DFT results

Y3Ag2Au (P-3m1); DFT-r2SCAN; average QTAIM charge of Y 1.64 e; average QTAIM charge of Ag -1.44 e; average QTAIM charge of Au -2.05 e